First-principles data

optB88-vdW run on SrCaScAgTe₄ (P2/m, #10) (remark: doubtful: the cell and its end members may not have kept one structure) finished: ΔE_mix vs. P2/m Ca₂ScAgTe₄ and P2/m Sr₂ScAgTe₄ = -15.06 meV per atom